First-principles data

We ran r2SCAN+rVV10 on Ba2CePaP4 [P2/m] and found that its partial DOS of Ba 5d states at EF per eV and Ba atom is 0.20, its partial DOS of Ce 5d states at EF per eV and Ce atom is 0.13, its partial DOS of Ce 4f states at EF per eV and Ce atom is 3.05, its partial DOS of Pa 6d states at EF per eV and Pa atom is 0.15, its partial DOS of Pa 5f states at EF per eV and Pa atom is 0.16 and its partial DOS of P 3p states at EF per eV and P atom is 0.013.
When Ca2PdPt2 [Immm] is calculated with DFT-r2SCAN, the partial DOS of Ca 3d states at EF per eV and Ca atom is 0.16, the partial DOS of Pd 4d states at EF per eV and Pd atom is 0.37 and the partial DOS of Pt 5d states at EF per eV and Pt atom is 0.31.
We ran r2SCAN+U on trigonal Ac3ZnFe2O9 [P-3m1] and found that its partial DOS of Zn 3d states at EF per eV and Zn atom is 0.063, its partial DOS of Fe 3d states at EF per eV and Fe atom is 0.16, its partial DOS of Ac 6d states at EF per eV and Ac atom is 0.002, its partial DOS of Ac 5f states at EF per eV and Ac atom is 0.003 and its partial DOS of O 2p states at EF per eV and O atom is 0.13.
When tetragonal VPd12Ga3 [P4/mmm] is calculated with DFT-r2SCAN, the partial DOS of V 3d states at EF per eV and V atom is 1.67, the partial DOS of Pd 4d states at EF per eV and Pd atom is 0.69, the partial DOS of Ga 4s states at EF per eV and Ga atom is 0.15 and the partial DOS of Ga 4p states at EF per eV and Ga atom is 0.15.
We ran DFT-r2SCAN on tetragonal LaPtAuIn2 [P4/nmm] and found that its partial DOS of La 5d states at EF per eV and La atom is 0.92, its partial DOS of La 4f states at EF per eV and La atom is 0.092, its partial DOS of Pt 5d states at EF per eV and Pt atom is 0.23, its partial DOS of Au 5d states at EF per eV and Au atom is 0.10, its partial DOS of In 5s states at EF per eV and In atom is 0.040 and its partial DOS of In 5p states at EF per eV and In atom is 0.55.
When TiVW [Imma] is calculated with DFT-r2SCAN, the partial DOS of Ti 3d states at EF per eV and Ti atom is 2.01, the partial DOS of V 3d states at EF per eV and V atom is 1.41 and the partial DOS of W 5d states at EF per eV and W atom is 0.43.
We ran DFT-r2SCAN on CrFe4Ga [Imma] and found that its partial DOS of Cr 3d states at EF per eV and Cr atom is 0.88, its partial DOS of Fe 3d states at EF per eV and Fe atom is 0.55, its partial DOS of Ga 4s states at EF per eV and Ga atom is 0.042 and its partial DOS of Ga 4p states at EF per eV and Ga atom is 0.15.
When tetragonal La3Mg2Al [P4/mmm] is calculated with DFT-r2SCAN, the partial DOS of La 5d states at EF per eV and La atom is 1.07, the partial DOS of La 4f states at EF per eV and La atom is 0.12 and the partial DOS of Al 3p states at EF per eV and Al atom is 0.44.
When monoclinic Ba6PTe2Br3 [C2/m] is calculated with r2SCAN+rVV10, the partial DOS of Ba 5d states at EF per eV and Ba atom is 0.65, the partial DOS of P 3p states at EF per eV and P atom is 0.043, the partial DOS of Te 5s states at EF per eV and Te atom is 0.002, the partial DOS of Te 5p states at EF per eV and Te atom is 0.032 and the partial DOS of Br 4p states at EF per eV and Br atom is 0.027.
When orthorhombic Sc2Ni8P [Amm2] is calculated with DFT-r2SCAN, the partial DOS of Sc 3d states at EF per eV and Sc atom is 0.37, the partial DOS of Ni 3d states at EF per eV and Ni atom is 0.70 and the partial DOS of P 3p states at EF per eV and P atom is 0.32.
We ran DFT-r2SCAN on tetragonal HfPd5In2 [I4/mmm] and found that its partial DOS of Hf 5d states at EF per eV and Hf atom is 0.25, its partial DOS of Pd 4d states at EF per eV and Pd atom is 0.12, its partial DOS of In 5s states at EF per eV and In atom is 0.032 and its partial DOS of In 5p states at EF per eV and In atom is 0.28.
When monoclinic La8RuIrPd2 [P2/m] is calculated with DFT-r2SCAN, the partial DOS of La 5d states at EF per eV and La atom is 0.92, the partial DOS of La 4f states at EF per eV and La atom is 0.084, the partial DOS of Ru 4d states at EF per eV and Ru atom is 0.16, the partial DOS of Ir 5d states at EF per eV and Ir atom is 0.11 and the partial DOS of Pd 4d states at EF per eV and Pd atom is 0.095.
We ran DFT-r2SCAN on hexagonal TiCoSi [P-62m] and found that its partial DOS of Ti 3d states at EF per eV and Ti atom is 0.46, its partial DOS of Co 3d states at EF per eV and Co atom is 0.21 and its partial DOS of Si 3p states at EF per eV and Si atom is 0.11.
We ran DFT-r2SCAN on monoclinic Ba3Rh2Au2 [C2/m] and found that its partial DOS of Ba 5d states at EF per eV and Ba atom is 0.27, its partial DOS of Rh 4d states at EF per eV and Rh atom is 0.55 and its partial DOS of Au 5d states at EF per eV and Au atom is 0.023.
When tetragonal Fe2Al [I41/amd] is calculated with DFT-r2SCAN, the partial DOS of Fe 3d states at EF per eV and Fe atom is 0.50 and the partial DOS of Al 3p states at EF per eV and Al atom is 0.27.
When AuZn15 [P-6m2] is calculated with DFT-r2SCAN, the partial DOS of Au 5d states at EF per eV and Au atom is 0.033 and the partial DOS of Zn 3d states at EF per eV and Zn atom is 0.004.
When tetragonal ordered PdPtSe0.5S1.5 [P-4m2] is calculated with DFT-r2SCAN, the partial DOS of Pd 4d states at EF per eV and Pd atom is 0.064, the partial DOS of Pt 5d states at EF per eV and Pt atom is 0.11, the partial DOS of Se 4p states at EF per eV and Se atom is 0.034 and the partial DOS of S 3p states at EF per eV and S atom is 0.026.
We ran DFT-r2SCAN on Li3CmBi2 [P-3m1] and found that its Cm 6d partial density of states at the Fermi level per eV per Cm atom is 0.12, its Cm 5f partial density of states at the Fermi level per eV per Cm atom is 0.001, its partial DOS of Bi 6s states at EF per eV and Bi atom is 0.001 and its partial DOS of Bi 6p states at EF per eV and Bi atom is 0.030.
We ran r2SCAN+rVV10 on La5Ge2Sb2 [Cmce] and found that its partial DOS of La 5d states at EF per eV and La atom is 1.12, its partial DOS of La 4f states at EF per eV and La atom is 0.075, its partial DOS of Ge 4s states at EF per eV and Ge atom is 0.005, its partial DOS of Ge 4p states at EF per eV and Ge atom is 0.10, its partial DOS of Sb 5s states at EF per eV and Sb atom is 0.009 and its partial DOS of Sb 5p states at EF per eV and Sb atom is 0.085.
We ran DFT-r2SCAN on orthorhombic Co5RhAl6 [Cmmm] and found that its partial DOS of Co 3d states at EF per eV and Co atom is 0.26, its partial DOS of Rh 4d states at EF per eV and Rh atom is 0.15 and its partial DOS of Al 3p states at EF per eV and Al atom is 0.087.
We ran DFT-r2SCAN on HfZrSnN [P-6m2] and found that its partial DOS of Hf 5d states at EF per eV and Hf atom is 0.57, its partial DOS of Zr 4d states at EF per eV and Zr atom is 0.64, its partial DOS of Sn 5s states at EF per eV and Sn atom is 0.037, its partial DOS of Sn 5p states at EF per eV and Sn atom is 0.20 and its partial DOS of N 2p states at EF per eV and N atom is 0.097.
When orthorhombic Ca2MgCu2 [Immm] is calculated with DFT-r2SCAN, the partial DOS of Ca 3d states at EF per eV and Ca atom is 0.58 and the partial DOS of Cu 3d states at EF per eV and Cu atom is 0.071.
We ran DFT-r2SCAN on tetragonal MgPt5Sb [P4/mmm] and found that its partial DOS of Pt 5d states at EF per eV and Pt atom is 0.45, its partial DOS of Sb 5s states at EF per eV and Sb atom is 0.027 and its partial DOS of Sb 5p states at EF per eV and Sb atom is 0.25.
We ran DFT-r2SCAN on orthorhombic Ca3NiCu2 [Pnma] and found that its partial DOS of Ca 3d states at EF per eV and Ca atom is 0.41, its partial DOS of Ni 3d states at EF per eV and Ni atom is 0.49 and its partial DOS of Cu 3d states at EF per eV and Cu atom is 0.072.
When rhombohedral Bi3As [R3m] is calculated with r2SCAN+rVV10, the partial DOS of Bi 6s states at EF per eV and Bi atom is 0.011, the partial DOS of Bi 6p states at EF per eV and Bi atom is 0.072, the partial DOS of As 4s states at EF per eV and As atom is 0.011 and the partial DOS of As 4p states at EF per eV and As atom is 0.10.
When PuNi4 [C2/m] is calculated with DFT-r2SCAN, the partial DOS of Pu 6d states at EF per eV and Pu atom is 0.34, the partial DOS of Pu 5f states at EF per eV and Pu atom is 1.28 and the partial DOS of Ni 3d states at EF per eV and Ni atom is 0.70.
When hexagonal HfNiZn [P-62m] is calculated with DFT-r2SCAN, the partial DOS of Hf 5d states at EF per eV and Hf atom is 0.92, the partial DOS of Ni 3d states at EF per eV and Ni atom is 0.39 and the partial DOS of Zn 3d states at EF per eV and Zn atom is 0.015.
When orthorhombic SrSc4Te6 [Cmcm] is calculated with r2SCAN+rVV10, the partial DOS of Sr 4d states at EF per eV and Sr atom is 0.085, the partial DOS of Sc 3d states at EF per eV and Sc atom is 1.14, the partial DOS of Te 5s states at EF per eV and Te atom is 0.004 and the partial DOS of Te 5p states at EF per eV and Te atom is 0.069.
When tetragonal ordered SrPd2In1.5Ga0.5 [P-4m2] is calculated with DFT-r2SCAN, the partial DOS of Sr 4d states at EF per eV and Sr atom is 0.45, the partial DOS of Pd 4d states at EF per eV and Pd atom is 0.21, the partial DOS of In 5s states at EF per eV and In atom is 0.080, the partial DOS of In 5p states at EF per eV and In atom is 0.56, the partial DOS of Ga 4s states at EF per eV and Ga atom is 0.050 and the partial DOS of Ga 4p states at EF per eV and Ga atom is 0.60.
When orthorhombic ZrSnGe [Cmcm] is calculated with DFT-r2SCAN, the partial DOS of Zr 4d states at EF per eV and Zr atom is 0.42, the partial DOS of Sn 5s states at EF per eV and Sn atom is 0.046, the partial DOS of Sn 5p states at EF per eV and Sn atom is 0.079, the partial DOS of Ge 4s states at EF per eV and Ge atom is 0.037 and the partial DOS of Ge 4p states at EF per eV and Ge atom is 0.14.
When hexagonal LaAuAl [P-6m2] is calculated with DFT-r2SCAN, the partial DOS of La 5d states at EF per eV and La atom is 0.81, the partial DOS of La 4f states at EF per eV and La atom is 0.087, the partial DOS of Au 5d states at EF per eV and Au atom is 0.047 and the partial DOS of Al 3p states at EF per eV and Al atom is 0.39.
We ran DFT-r2SCAN on tetragonal Hf3CoRh2 [P4/mmm] and found that its partial DOS of Hf 5d states at EF per eV and Hf atom is 0.60, its partial DOS of Co 3d states at EF per eV and Co atom is 0.20 and its partial DOS of Rh 4d states at EF per eV and Rh atom is 0.50.